Compound, System, Method, Remark, Result
"atomic O adsorbed on Ge(100)-(2×1), with one OH and one H on each dimer, and every OH on the same side of the row", coverage 0.78 per nm², r2SCAN+rVV10, a bond of the surface opens, shortest bond length between an O atom of the adsorbate and an Ge atom of the surface 1.79 Å
H₂O on an unpassivated rutile GeO₂(110) surface, "molecular adsorption, coverage 0.93 nm⁻²", r2SCAN+rVV10, -, shortest bond length between an O atom of the adsorbate and an Ge atom of the surface 2.01 Å; closest H···O hydrogen-bonding contact from adsorbate O-H to the acceptor O 1.62 Å; maximum adsorption-induced O–H bond length change 0.068 Å